Calculated properties

compound & case & functional & remark & thermochemical threshold at 0 K [eV] \\
\hline
reaction WF$_{4}$Cl$_{2}$(g) + e⁻ → WF$_{4}$Cl(g) + Cl⁻(g) & - & ωB97M-V//ωB97X-D3(BJ) & not checked against measurements & -0.83 \\
gas-phase dissociative ionization e⁻ + HfCl2(NEtMe) → HfCl(NEtMe)⁺ (rearranged) + Cl + 2 e⁻ & - & PBE0-D3(BJ)//ωB97X-D3(BJ) & not checked against measurements & 11.29 \\
gas-phase ion-pair formation e⁻ + HfCp2F → HfCpF⁺ + Cp⁻ + e⁻ & - & PBE0-D3(BJ)//ωB97X-D3(BJ) & not checked against measurements & 9.14 \\
gas-phase dissociative ionization e⁻ + SH(NEtMe) → SH⁺ + NEtMe + 2 e⁻ & - & ωB97M-V//ωB97X-D3(BJ) & not checked against measurements & 12.90 \\
dissociative ionization of gaseous Ta(O)H into TaO + H⁺ + 2 e⁻ by electron impact & - & PBE0-D3(BJ)//ωB97X-D3(BJ) & not checked against measurements; a ground state's spin is unsure & 16.30 \\
dipolar dissociation (DD) channel e⁻ + SnF$_{3}$(OH) → F⁻ + [SnF$_{2}$(OH)]⁺ + e⁻ (gas phase) & - & ωB97M-V//ωB97X-D3(BJ) & not checked against measurements & 10.66 \\
gas-phase dissociative ionization e⁻ + TaCl5(NHMe2) → TaCl5⁺ + HNMe2 + 2 e⁻ & - & B2GP-PLYP-D3(BJ)//ωB97X-D3(BJ) & not checked against measurements & 11.67 \\
dipolar dissociation (DD) channel e⁻ + CHFClBr → F⁻ + [CHClBr]⁺ + e⁻ (gas phase) & - & r²SCAN-D4//ωB97X-D3(BJ) & not checked against measurements & 9.41 \\
dipolar dissociation (DD) channel e⁻ + SiFI$_{2}$ → I⁻ + [SiFI]⁺ + e⁻ (gas phase) & - & B2GP-PLYP-D3(BJ)//ωB97X-D3(BJ) & not checked against measurements & 7.88 \\
reaction OsCl$_{4}$(g) + e⁻ → OsCl$_{3}$(g) + Cl⁻(g) & - & PBE0-D3(BJ)//ωB97X-D3(BJ) & not checked against measurements; a ground state's spin is unsure & -0.62 \\
dissociative electron attachment to gas-phase WHF$_{3}$ yielding WF$_{3}$⁻ + H & - & r²SCAN-D4//ωB97X-D3(BJ) & not checked against measurements & 1.75 \\
gas-phase ion-pair formation e⁻ + BH(OtBu) → BH⁻ + OtBu⁺ (rearranged) + e⁻ & - & B2GP-PLYP-D3(BJ)//ωB97X-D3(BJ) & not checked against measurements & 10.96 \\
dissociative electron attachment to gas-phase CHF=CF giving H⁻ + C$_{2}$F$_{2}$ & parent molecule: 1,2-difluorovinyl radical & r²SCAN-D4//ωB97X-D3(BJ) & not checked against measurements & 2.32 \\
gas-phase dissociative ionization e⁻ + HfF4(py) → HfF3(py) + F⁺ + 2 e⁻ & py: pyridine & r²SCAN-D4//ωB97X-D3(BJ) & not checked against measurements & 23.98 \\
gas-phase dissociative electron attachment e⁻ + SnHEt2 → SnHEt⁻ + C2H5 & - & PBE0-D3(BJ)//ωB97X-D3(BJ) & not checked against measurements & 0.51 \\
gas-phase ion-pair formation e⁻ + Zr(NEtMe) → Zr⁻ + NEtMe⁺ (rearranged) + e⁻ & - & CCSD(T)//ωB97X-D3(BJ) & not checked against measurements; a ground state's spin is unsure; an atom's spin-orbit lowering may be too small & 8.52 \\